Calculated properties

We ran r2SCAN meta-GGA on Sr2LaZn [P4mm, tetragonal] and found that its principal EFG component V_zz at the La site is 4.41 ×10²¹ V/m², its magnitude of C_Q(La) is 22.0 MHz, its highest pure quadrupole resonance frequency of lanthanum is 4.71 MHz, its principal EFG component V_zz at the Zn site is 0.66 ×10²¹ V/m², its magnitude of C_Q(Zn) is 1.95 MHz and its highest pure quadrupole resonance frequency of zinc is 0.585 MHz.